Within CCSD(T)//ωB97X-D3(BJ), the gas-phase dissociative electron attachment e⁻ + NbO(OMe) → Nb(OMe) + O⁻ (remark: not checked against measurements; some of this molecule's thresholds have a large triples correction) is found to have a thermochemical threshold energy at 0 K of 6.27 eV. the gas-phase dissociative electron attachment e⁻ + GaF3(PMe3) → GaF2(PMe3) + F⁻ was studied in B2GP-PLYP-D3(BJ)//ωB97X-D3(BJ) (remark: not checked against measurements), where its thermochemical threshold energy at 0 K equals 2.34 eV. the gas-phase dissociative electron attachment e⁻ + SiF3(NH3) → SiF3⁻ + NH3 was studied in r2SCAN-D4//ωB97X-D3(BJ) (remark: not checked against measurements), where its thermochemical threshold energy at 0 K equals -1.65 eV. Within B2GP-PLYP-D3(BJ)//ωB97X-D3(BJ), the gas-phase dissociative electron attachment e⁻ + InMe2(OH2) → InMe(OH2) + CH3⁻ (remark: not checked against measurements) is found to have a thermochemical threshold energy at 0 K of 1.10 eV. Within CCSD(T)//ωB97X-D3(BJ), the gas-phase dissociative ionization e⁻ + Te(vinyl)Cl → TeCl + C2H3⁺ + 2 e⁻ (remark: not checked against measurements) is found to have a thermochemical threshold energy at 0 K of 11.23 eV. Within PBE0-D3(BJ)//ωB97X-D3(BJ), the gas-phase dissociative ionization e⁻ + 2-C4F6 → CF3CC⁺ (rearranged) + CF3 + 2 e⁻ (parent molecule: hexafluoro-2-butyne) is found to have a thermochemical threshold energy at 0 K of 15.26 eV. the gas-phase dissociative ionization e⁻ + RuCpEt(CO) → RuCpEt + CO⁺ + 2 e⁻ was studied in r2SCAN-D4//ωB97X-D3(BJ) (remark: not checked against measurements), where its thermochemical threshold energy at 0 K equals 16.41 eV. the gas-phase dissociative ionization e⁻ + WCpH → WCp + H⁺ + 2 e⁻ was studied in r2SCAN-D4//ωB97X-D3(BJ) (remark: not checked against measurements; a ground state's spin is unsure; a structure keeps a stray imaginary mode), where its thermochemical threshold energy at 0 K equals 17.09 eV. the gas-phase dissociative electron attachment e⁻ + Ir(Me-amd)(CO) → Ir(Me-amd)⁻ (rearranged) + CO (Me-amd: N,N'-dimethylacetamidinato) was studied in ωB97M-V//ωB97X-D3(BJ) (remark: not checked against measurements; far from the other functionals; includes a large, rough spin-orbit shift), where its thermochemical threshold energy at 0 K equals 2.17 eV. Within r2SCAN-D4//ωB97X-D3(BJ), the GaFCl + H⁻ channel of DEA to gaseous GaHFCl (remark: not checked against measurements) is found to have a thermochemical threshold energy at 0 K of 2.54 eV. the ionizing electron–Cd(OH)2 collision producing Cd(OH) + OH⁺ + 2e in the gas phase was studied in ωB97M-V//ωB97X-D3(BJ) (remark: not checked against measurements), where its thermochemical threshold energy at 0 K equals 16.50 eV. Within r2SCAN-D4//ωB97X-D3(BJ), the gas-phase dissociative electron attachment e⁻ + GeN → Ge⁻ + N (parent molecule: germanium mononitride) (remark: not checked against measurements) is found to have a thermochemical threshold energy at 0 K of 2.06 eV. Within PBE0-D3(BJ)//ωB97X-D3(BJ), the gas-phase dissociative ionization e⁻ + C6H5Br → C6H4Br⁺ (SMILES Brc1[c]cccc1) + H + 2 e⁻ (parent molecule: bromobenzene) is found to have a thermochemical threshold energy at 0 K of 13.29 eV. Within CCSD(T)//ωB97X-D3(BJ), the reaction CH3CF2(g) + e⁻ → CH3CF⁻(g) + F(g) (parent molecule: 1,1-difluoroethyl radical) (remark: not checked against measurements) is found to have a thermochemical threshold energy at 0 K of 4.35 eV. Within r2SCAN-D4//ωB97X-D3(BJ), electron-impact ion-pair formation from gas-phase LaI2(OH) yielding LaI2⁺ and OH⁻ (remark: not checked against measurements) is found to have a thermochemical threshold energy at 0 K of 9.70 eV. Within B2GP-PLYP-D3(BJ)//ωB97X-D3(BJ), the gas-phase dissociative ionization e⁻ + SiF3(acac) → SiF2(acac) + F⁺ + 2 e⁻ (acac: acetylacetonato) (remark: not checked against measurements) is found to have a thermochemical threshold energy at 0 K of 22.43 eV. Within B2GP-PLYP-D3(BJ)//ωB97X-D3(BJ), the gas-phase dissociative electron attachment e⁻ + FeCp2 → FeCp⁻ + Cp (remark: not checked against measurements) is found to have a thermochemical threshold energy at 0 K of 4.10 eV. Within B2GP-PLYP-D3(BJ)//ωB97X-D3(BJ), the gas-phase electron-impact dissociative ionization FeI(CO)3 + e⁻ → I⁺ + Fe(CO)3 + 2e⁻ (remark: not checked against measurements; includes a large, rough spin-orbit shift; a ground state's spin is unsure; spin-contaminated) is found to have a thermochemical threshold energy at 0 K of 12.88 eV. Within CCSD(T)//ωB97X-D3(BJ), the process e⁻ + Mo(CO)(NO) → Mo(CO)⁻ + NO (DEA, gas phase) (remark: not checked against measurements; some of this molecule's thresholds have a large triples correction; a ground state's spin is unsure; spin-contaminated) is found to have a thermochemical threshold energy at 0 K of 2.02 eV. the gas-phase dissociative ionization e⁻ + Rh(dmae)2 → Rh(dmae) + dmae⁺ (rearranged) + 2 e⁻ (dmae: 2-dimethylaminoethoxo) was studied in B2GP-PLYP-D3(BJ)//ωB97X-D3(BJ) (remark: not checked against measurements; a ground state's spin is unsure), where its thermochemical threshold energy at 0 K equals 9.84 eV. the gas-phase dissociative ionization e⁻ + SnCl2(NH2) → SnCl(NH2)⁺ + Cl + 2 e⁻ was studied in CCSD(T)//ωB97X-D3(BJ) (remark: not checked against measurements), where its thermochemical threshold energy at 0 K equals 10.95 eV. Within PBE0-D3(BJ)//ωB97X-D3(BJ), dissociative electron ionisation of an isolated Co(SiH3)(CO)2 molecule into Co(CO)2⁺, neutral SiH3 and 2 outgoing electrons (remark: not checked against measurements; a ground state's spin is unsure) is found to have a thermochemical threshold energy at 0 K of 8.78 eV. Within r2SCAN-D4//ωB97X-D3(BJ), the gas-phase electron-impact dissociative ionization MoH4 + e⁻ → H⁺ + MoH3 + 2e⁻ (remark: not checked against measurements) is found to have a thermochemical threshold energy at 0 K of 16.10 eV. ion-pair production in the gas phase (e + GeF2 → GeF⁺ + F⁻ + e) was studied in B2GP-PLYP-D3(BJ)//ωB97X-D3(BJ) (remark: not checked against measurements), where its thermochemical threshold energy at 0 K equals 9.75 eV. the ionizing electron–Mo(CO)2(N2) collision producing Mo(CO)(N2) + CO⁺ + 2e in the gas phase was studied in PBE0-D3(BJ)//ωB97X-D3(BJ) (remark: not checked against measurements; a ground state's spin is unsure), where its thermochemical threshold energy at 0 K equals 16.34 eV. the gas-phase dissociative electron attachment e⁻ + HNsBu2 → CH3CH2CH(CH3)NH + CH3CHCH2CH3⁻ (parent molecule: di-sec-butylamine) was studied in PBE0-D3(BJ)//ωB97X-D3(BJ) (remark: not checked against measurements), where its thermochemical threshold energy at 0 K equals 3.54 eV. Within CCSD(T)//ωB97X-D3(BJ), the gas-phase electron-impact dissociative ionization RuOCl3 + e⁻ → O⁺ + RuCl3 + 2e⁻ (remark: not checked against measurements; some of this molecule's thresholds have a large triples correction) is found to have a thermochemical threshold energy at 0 K of 17.75 eV. Within ωB97M-V//ωB97X-D3(BJ), the gas-phase ion-pair formation e⁻ + GaMeCl2 → GaCl2⁻ + CH3⁺ + e⁻ (remark: not checked against measurements) is found to have a thermochemical threshold energy at 0 K of 9.84 eV. Within CCSD(T)//ωB97X-D3(BJ), the gas-phase ion-pair formation e⁻ + BH2(SiMe3) → BH2⁻ + SiMe3⁺ + e⁻ (remark: not checked against measurements; a ground state's spin is unsure) is found to have a thermochemical threshold energy at 0 K of 9.72 eV. the gas-phase ion-pair formation e⁻ + ZnHPh → ZnH⁺ + Ph⁻ + e⁻ was studied in r2SCAN-D4//ωB97X-D3(BJ) (remark: not checked against measurements), where its thermochemical threshold energy at 0 K equals 10.51 eV. the gas-phase dissociative electron attachment e⁻ + pyrazine → C4H3N2 (SMILES [c]1cnccn1) + H⁻ was studied in r2SCAN-D4//ωB97X-D3(BJ) (remark: not checked against measurements), where its thermochemical threshold energy at 0 K equals 3.66 eV. the gas-phase dissociative electron attachment e⁻ + MgH(iPr) → MgH + iPr⁻ was studied in r2SCAN-D4//ωB97X-D3(BJ) (remark: not checked against measurements), where its thermochemical threshold energy at 0 K equals 2.24 eV.